DFT results

Crystal & Space group & Case & Functional & Result \\
\hline
MgNi$_{2}$O$_{4}$ & No. 12 & - & r2SCAN+U & valence band effective density of states N$_{v}$ at room temperature 4e+19 per cm³; ΔE to next VB (same spin) 0.03 eV; energy distance to the opposite-spin VBM 1.16 eV \\
FeAl$_{3}$ & No. 136 & - & HSE06+SOC & intrinsic S at room temperature 367 μV K⁻¹; intrinsic S at 600 K 251 μV K⁻¹; intrinsic S at 900 K 196 μV K⁻¹ \\
BaCa$_{2}$IrO$_{5}$ & No. 71 & - & r2SCAN & bulk modulus K 137 GPa \\
Mg$_{2}$MnTi$_{2}$S$_{6}$ & No. 12 & - & r2SCAN & universal anisotropy index A^U 0.09 \\
In$_{0.1875}$Al$_{0.8125}$As$_{0.25}$Sb$_{0.75}$/Ga$_{0.0625}$Al$_{0.9375}$Sb heterojunction (substrate: GaSb(110)) & - & - & HSE06+SOC & conduction band offset E$_{c}$(Ga0.0625Al0.9375Sb) − E$_{c}$(In0.1875Al0.8125As0.25Sb0.75) -0.022 eV \\
Y$_{2}$IrAuGa$_{4}$ & No. 38 & Ir-193 Mossbauer data & r2SCAN & QS(Ir) 1.91 mm/s; V$_{zz}$ at the Ir nucleus 12.1 ×10²¹ V/m²; η$_{Q}$(Ir) 0.34 \\
Co3Pt13 & Amm2 & - & r2SCAN+SOC & magnetocrystalline anisotropy K 1.19 MJ/m³; magnetocrystalline energy 0.59 meV per magnetic atom; μ₀H_a 5.2 T; magnetic hardness parameter 2.11; theoretical (BH)_max 67 kJ/m³ \\
SrN & C2/m & - & r2SCAN & Sr root mean square displacement (1D RMSD) at 0 K 0.041 Å; N root mean square displacement (1D RMSD) at 0 K 0.067 Å \\
BaAuInSn$_{2}$ & No. 107 & - & r2SCAN & V$_{zz}$ at the Au nucleus -6.20 ×10²¹ V/m²; η$_{Q}$(Au) 0.00 \\
Sr$_{3}$Be$_{2}$O$_{5}$ & No. 14 & hole-type charge carriers & HSE06+SOC & peak thermoelectric power factor per relaxation time at 900 K 16 ×10¹⁰ W/(m K² s) \\
YMgFe & Cmcm & - & r2SCAN+SOC & orbital moment per Y atom (M ∥ a) -0.009 Bohr magnetons; orbital moment per Fe atom (M ∥ a) 0.051 Bohr magnetons; m$_{orb}$(Y) for M ∥ c -0.011 Bohr magnetons; m$_{orb}$(Fe) for M ∥ c 0.052 Bohr magnetons \\
CaIrGa & No. 62 & - & r2SCAN & size of the Ir NMR quadrupolar coupling C$_{Q}$ 225 MHz; Ir NQR frequency ν$_{NQR}$ (highest line) 119 MHz \\